DFT results

| formula | space group | system | method | result |
|---|---|---|---|---|
| Ni6IrZn3Ga2 | P1 | (201) surface, no spin | r2SCAN | surface energy 1.69 J/m² |
| Ba10Au3I17 | P21/m | (102) surface | r2SCAN+rVV10 | ionization potential 4.89 eV |
| La3BiTe3 | R3c | - | r2SCAN+rVV10 | energy of formation -1.74 eV per atom |
| Li1 Sc2 Sr1 Zn6 | R3m, #160 | - | r2SCAN+rVV10 | energy of formation -0.30 eV per atom |